With RPBE ΔSCF on r²SCAN+rVV10 geometries, we obtain for a surface Al atom (bonded to 6 Al, and to Cl of the adsorbate; 0.4 Å above the adsorbate-free surface's top heavy atom; one of 2 alike) beside reacted Cl2 (split into 2 × Cl (on Al)) on Al(111) (clean surface) (θ = 0.91 nm⁻²) (remark: its lab check passed, but had no case like this; other products may be lower) a BE(Al 2p3/2) relative to the Fermi edge with single-line experimental calibration of 73.02 eV and a XPS chemical shift of Al 2p3/2 from the substrate component of 0.38 eV.

Calculations on a surface Al atom (bonded to F and 3 N; 1.8 Å below the adsorbate-free surface's top heavy atom) beside reacted ZnEt2 (split into C2H5Zn (on F) and C2H5 (on Al)) on AlN(0001), with three F for every four top Al atoms (coverage 1.00 per nm²) with HSE06 ΔSCF on r²SCAN+rVV10 geometries (remark: its lab check passed, but had no case like this; the slab has an unscreened polarization field; the slab's own field lowers the top's lines by roughly 0.55 eV against the substrate's; its calibration, in a metal, may not carry over; other products may be lower) yield an Al 2p3/2 binding energy (referenced to the vacuum level of the adsorbate-free surface, calibrated to one measured line) of 80.04 eV.